wurtzite GaN with Ca on 4.17% of the cation sites and Si on 4.17% of the cation sites, stress-free, one quasi-random Ga44Ca2Si2N48 cell, uniform polarization reversal through the layered hexagonal structure
functional: DFT (PBEsol)
remark: the same calculation in r2SCAN+rVV10 missed its lab check; real films switch at far lower fields
forward intrinsic coercive field (maximum-slope estimate from the switching path): 41.1 MV/cm
ideal coercive field from the steepest point of the switching energy profile, backward: 41.3 MV/cm

Pca2₁ HfO2 with 3.12% Ba on cation sites, compensated by vacancies on 1.56% of O sites, unstressed, one Hf31BaO63 SQS, uniform polarization inversion, polar → tetragonal → reversed polar
functional: DFT (PBEsol)
remark: the same calculation in r2SCAN+rVV10 missed its lab check; real films switch at far lower fields
forward intrinsic coercive field (maximum-slope estimate from the switching path): 15.1 MV/cm
ideal coercive field from the steepest point of the switching energy profile, backward: 9.1 MV/cm

Y- and Nb-codoped o-ZrO2 (Pca2₁), Y at 12.5% and Nb at 12.5% of the cation sublattice, unstressed, one Zr24Y4Nb4O64 SQS, uniform polarization inversion, polar → tetragonal → reversed polar
functional: DFT (PBEsol)
remark: the same calculation in r2SCAN+rVV10 missed its lab check; real films switch at far lower fields
forward intrinsic coercive field (maximum-slope estimate from the switching path): 7.2 MV/cm
ideal coercive field from the steepest point of the switching energy profile, backward: 8.0 MV/cm

Pca2₁ Hf0.5Zr0.5O2 with 6.25% Sc on cation sites, compensated by vacancies on 1.56% of O sites, Hf15Zr15Sc2O63 SQS (one configuration), (001) film strained biaxially by -2%, collective polarization reversal with role reversal of polar and spacer layers
functional: DFT (r2SCAN)
remark: the same calculation in r2SCAN+rVV10 missed its lab check; real films switch at far lower fields
forward intrinsic coercive field (maximum-slope estimate from the switching path): 11.8 MV/cm
ideal coercive field from the steepest point of the switching energy profile, backward: 11.0 MV/cm